According to harmonic transition-state theory on r²SCAN+rVV10//rev-vdW-DF2, the elementary step cyclo[CCH2CH2CH(O)CHCH2CH2CH]* + O* -> cyclo[CCH(O)CH2CH2CCHCH2CH2]* + OH* on the Rh(211) surface (remark: the same calculation in rev-vdW-DF2 missed its lab check on barriers; the slab's lower magnetic state isn't used) has a lg(kf/s⁻¹) at 200 °C, site-normalised, unit coverages of -0.8, a lg(kf/s⁻¹) at 300 °C, site-normalised, unit coverages of 1.7, a lg(kf/s⁻¹) at 400 °C, site-normalised, unit coverages of 3.4 and a log10 of the reverse rate coefficient in s⁻¹ per surface site at 300 °C, for unit coverages of the reacting species of -4.4.

At the optB88-vdW//rev-vdW-DF2 level, the reaction AlH(N(CH3)3)* → AlH* + N(CH3)3* on Al-terminated γ-TiAl(110) (remark: this method puts whole depositions too far uphill) shows a ΔE_rxn (species adsorbed separately) of -0.27 eV.

At the HISS level, H_i point defect near the interface of a-HfO2 on a-InGaZnO4 (6.8 Å into the amorphous InGaZnO4 from interface 1, bonded to 1 O at charge +1, bonded to 1 O at charge -1) (remark: one site in one model; one charge is only metastable; the glass itself may hold the carrier; the H stays a proton, with its electrons on the stack's own atoms; the same calculation in HSE06 missed its lab check) shows an Et − Ev (+1/-1), a-InGaZnO4 of 3.96 eV.

At the RPBE//rev-vdW-DF2 level, cyclo[CH(SiI2)CHCHCHCH] adsorbed on Ni/Si-terminated NiSi(010) (axes b < a < c) (remark: the same calculation in rev-vdW-DF2 missed its lab check; a bond is so stretched that an adsorbate may be little more than its pieces) shows a formation energy referenced to gas-phase HI, SiH4, CH4 and H2 of 4.20 eV.

According to PBEsol, the band of the bend of SiH bonded to Ge (one mode per cell) at the reacting site after the step SiH3* → SiH* + H2(g) (at two bonded surface atoms (Ge-SiH3 and Ge-H)) on otherwise H-terminated Ge(110) (1.4 nm² cell) (remark: not checked against measurements; the product may have lower forms) has a surface-normal component of the infrared intensity per cell of 0.1 km/mol.

According to ωB97X-D3(BJ), gaseous TaF4(NHMe)⁻ (doublet, anion of: tetrafluoro(methylamido)tantalum) has a Hirshfeld partial charge on tantalum of 0.59 e, a lowest Hirshfeld (stockholder) charge at any one fluorine centre of -0.36 e, a maximum F partial atomic charge (Hirshfeld) of -0.30 e, a Hirshfeld charge on the methylamido ligand of -0.25 e, a Hirshfeld Nα − Nβ for the Ta atom of 0.80 and a lowest spin population on an individual fluorine atom from Hirshfeld analysis of 0.01.

According to ωB97X-D3(BJ), gaseous GeFBr⁻ (doublet, anion of: bromofluorogermylene) has a harmonic vibrational frequency of mode 1 of 3 (ascending order) of 143 cm^-1, a harmonic vibrational frequency of mode 2 of 3 (ascending order) of 223 cm^-1 and a harmonic vibrational frequency of mode 3 of 3 (ascending order) of 550 cm^-1.

At the HSE06 on r²SCAN+rVV10 geometries level, tetragonal (P42/nmc) ZrO2 with Sr on 6.25% of the cation sites and compensating vacancies on 3.12% of the O sites, with the dopants filling adjacent cation planes in turn, normal to the polar phase's c axis (stress-free, Zr30Sr2O62 cell) (remark: not checked against measurements; the tetragonal cell is distorted, and is tetragonal only on average) shows a calculated VBM–CBM gap (counting any defect levels) of 5.30 eV.

At the HSE06 ΔSCF on r²SCAN+rVV10 geometries level, a C atom (bonded to H, 2 C and Ru; one of 8 alike) of intact adsorbed Ru(EtCp)2 on bare amorphous InGaZnO4 (coverage 0.86 per nm²) (remark: its lab check passed, but had no case like this; one small patch, and a learned potential made the glass; a bond of the surface opens) shows a C 1s core ionization energy (relative to the vacuum level of the surface with no adsorbate, calibrated using one experimental peak) of 291.31 eV.

At the r2SCAN level, an In atom (neighbours O at 2.08, 2.09, 2.11, 2.17 and 2.20 Å; nearest metal Zn at 3.05 Å; 4.82 Å from the defect) at an O vacancy (charge +1; the missing O was bonded to 2 In and 2 Zn; nearest metals In at 2.0 Å, Zn at 2.3 Å, Zn at 2.5 Å, In at 2.7 Å and Zn at 3.2 Å) in amorphous indium zinc oxide with an atomic In:Zn ratio of 1:2 (remark: a learned potential made the glass; it may ionize in a larger cell; this form is never the stable one in HSE06) shows an atomic s spin population ρs in the PAW sphere of 0.002 electrons, a p spin population ρp inside the atom's PAW sphere of 0.001 electrons and a spin-up minus spin-down d occupation in the atom's PAW sphere of 0.001 electrons.

According to r²SCAN+rVV10, an S atom (in SH; bonded to H, and to Al of the surface) of reacted H2S (split into SH (on Al) and H (on O)) on clean α-Al2O3(0001) surface (coverage 0.73 per nm²) (remark: other products may be lower) has a S-H bond distance of 1.34 angstrom, an interatomic distance of the S-Al bond (adsorbate to substrate) of 2.21 angstrom and a height relative to the topmost heavy atom of the surface before adsorption of 2.8 angstrom.

At the PBE0-D3(BJ)//ωB97X-D3(BJ) level, gaseous ZrCl2Br (name: bromodichlorozirconium) (remark: not checked against measurements) shows an adiabatic ionisation potential (AIP) of 7.75 eV and an EA_v of 1.21 eV.

According to transition-state theory on r²SCAN+rVV10, the reaction Mo(PhEt)2 → Mo(PhEt)* + PhEt* (Mo(PhEt)2 = bis(ethylbenzene)molybdenum) at a full inhibitor layer of ethanol (bound by EtOH → C2H5O* + ½ H2; 6.7 per nm²), less one molecule per cell, on pristine TiN(100) (1.78 nm² cell, gas at 10 Pa) (remark: not checked against measurements; from a constrained structure, not a true saddle; with estimated vibrations) has a log₁₀ of the Arrhenius prefactor for the surface reaction starting from the adsorbed state, in s⁻¹, at 250 °C of 12.8 and a log10 of the forward rate constant from the adsorbed state (s⁻¹) at 250 °C of -16.4.

According to r²SCAN+rVV10, polar orthorhombic (Pca21) Hf0.5Zr0.5O2 with Lu on 12.5% of the cation sites and Ta on 12.5% of the cation sites (stress-free, one quasi-random Hf12Zr12Lu4Ta4O64 cell, single domain, axis 1 the long one and 3 along the polarization as counted from fluorite) (remark: not checked against measurements) has a C11 of 370 GPa, a C22 of 390 GPa, a C33 of 375 GPa, a C23 of 126 GPa, a C13 of 108 GPa and a C12 of 144 GPa.

According to rev-vdW-DF2, tetragonal Ti3P (P42/n) (remark: not checked against measurements) has a ΔGf at T = 200 °C (harmonic, reference states: solid Ti, black P) of -0.860 eV per atom, a ΔGf at T = 300 °C (harmonic, reference states: solid Ti, black P) of -0.855 eV per atom and a ΔGf at T = 400 °C (harmonic, reference states: solid Ti, black P) of -0.850 eV per atom.

At the PBEsol level, W-site Ge impurity at the screw dislocation (b = 1/2⟨111⟩) in cubic tungsten (Im-3m) (Burgers vector 1/2⟨111⟩, line along ⟨111⟩, one defect per 8.2 Å of line) (remark: the same calculation in r2SCAN missed its lab check) shows a segregation energy to the dislocation, sign chosen so that positive means attraction of 0.90 eV.

According to harmonic transition-state theory on RPBE//rev-vdW-DF2, the reaction AlH2(N(CH3)3)* → AlH(N(CH3)3)* + H* on Al-terminated θ-CuAl2(001) (remark: the surface itself rearranges) has a log10 of the rate constant of the forward reaction in s⁻¹ at 200 °C of 7.9, a log10 of the rate constant of the forward reaction in s⁻¹ at 300 °C of 8.8, a log10 of the rate constant of the forward reaction in s⁻¹ at 400 °C of 9.5 and a log10 of the reverse rate coefficient in s⁻¹ per surface site at 300 °C, for unit coverages of the reacting species of 9.8.

At the RPBE level, a near-interface Si dangling bond with three O back-bonds at SiO2/Si(110) (4.3 Å into the amorphous SiO2 from interface 2, total charge 0, reaction: Si• + H2 → Si-H + H) (remark: one path at one site in one model; the same calculation in HSE06 missed its lab check) shows a reaction energy from isolated reactants to isolated products of 0.53 eV.

At the r²SCAN+rVV10 level, Sc-substituted GaN (layered hexagonal, no buckling allowed, 33.3 cation% Sc in total, packed plane by plane into adjoining basal planes) (stress-free, Ga32Sc16N48 cell) shows an ECN(Sc) of 4.5, an average bond distance of Sc to its bonded neighbors of 2.084 angstrom, an ECN(Ga) of 4.6, an average bond distance of Ga to its bonded neighbors of 2.048 angstrom, an ECN(N) of 4.5 and an average bond distance of N to its bonded neighbors of 2.060 angstrom.

According to TASK on r²SCAN geometries, 3C-SiC:Al (F-43m, [Al] = 3.0×10²¹ cm⁻³, 6.25% of C sites) (periodic array of neutral dopants, at the undoped r2SCAN lattice, no spin-orbit coupling) (remark: not checked against measurements; its carriers are neither clearly free nor bound; the valence band edge is ill-defined) has a calculated mean energy of the lowest minority-spin impurity band in the gap (above the valence band edge) of 1.09 eV, a calculated bottom of the lowest minority-spin impurity band in the gap (above the valence band edge) of 0.88 eV, a calculated top of the lowest minority-spin impurity band in the gap (above the valence band edge) of 1.70 eV, a lowest in-gap impurity-band occupancy (minority spin) of 96 %, a share on Al of the lowest minority-spin impurity band in the gap of 21 % and a weight of the lowest minority-spin in-gap impurity band on the atoms neighboring Al of 33 %.

According to r2SCAN, an O atom (bonded to 2 In and 1 Ga; 3.04 Å from the defect) at an O vacancy holding one H (charge +1; as H on metal; the missing O was bonded to 2 In and 1 Ga; nearest metals In at 2.0 Å, In at 2.1 Å, Ga at 3.0 Å, In at 3.3 Å and Zn at 3.3 Å) in amorphous In-Ga-Zn oxide (In:Ga:Zn = 1:2:1) (remark: not checked against measurements; a learned potential made the glass; without the cell's charged background, about 0.2 eV higher per unit of positive charge; with the core hole its sign may differ) has an initial-state contribution to the O 1s binding energy shift from the average over O atoms in the defect-free film of -0.06 eV and an initial-state O 1s core-level shift (CLS) from the same atom's binding energy in the pristine structure of 0.27 eV.

At the r²SCAN+rVV10 level, one Mo atom on free-standing monolayer h-BN with a six-atom hole (one ring) (remark: this method missed its lab check) shows a maximum binding energy over all sites, relative to the free atom (positive = bound) of 5.65 eV, a relative energy of the deepest site (zero: Mo atom in its bulk) of 0.34 eV and an energy of the lowest-energy site referenced to the adatom on the pristine sheet of -5.40 eV.

At the ωB97M-V/C-PCM//B3LYP-D4 level, the Si–Cl bond-breaking reaction between the F⁻ anion and SiCl(OH)2-Cl with water as solvent (3 further explicit waters, etchant at 1 mol/L, associative path) (remark: this method missed its lab check) shows a Gibbs energy of activation at 25 °C taken as the largest increase from the reactants or any preceding minimum of 26.8 kJ mol⁻¹ and a log10(k_Eyring/s⁻¹) per bond at 25 °C with 1 mol/L etchant of 8.1.

According to r²SCAN molecular dynamics, one impact of a neutral 15 eV Ar atom on F-terminated Si(100)-(2×1) (one F per dimer atom) (incident along the normal, aimed at a point 0.1 Å from the highest Si atom, on a line that passes 0.59 Å from F 1.5 Å above the top and 0.10 Å from Si at the top, slab at 0 K) (remark: not checked against measurements; one trajectory, not a mean) has a KE of reflected Ar of 0.73 eV, a kinetic energy of reflected argon normalised to its impact energy (E/E0) of 4.9 %, a final polar angle of the scattered Ar atom relative to the surface normal of 15 ° and a deflection angle of the reflected Ar from its incoming direction of 165 °.